PET-OMat-S (machine-learned potential) run on alpha-Sb2Te3, mercury dopant on an antimony site, 1 in every 14 substituted (remark: doubtful: it includes the strain energy of another functional's geometry) finished: substitution energy = 0.27 eV
PET-OMat-S (machine-learned potential) run on MgZn2-type Mg2Eu, (10-10)-oriented surface, 10.8 Å thick film finished: surface energy = 0.57 J/m2
BEEF-vdW run on orthorhombic CdVO3 (Pnma, #62), (100)-oriented surface, 14.3 Å thick film finished: net moment = 0.20 μB/atom
hybrid DFT (HSE06) run on Ta2AuAl, (110) surface slab, roughly 8 Å in thickness, outermost Al sites occupied by In finished: density of states within about 0.2 eV of the Fermi level = 0.532 states/eV per atom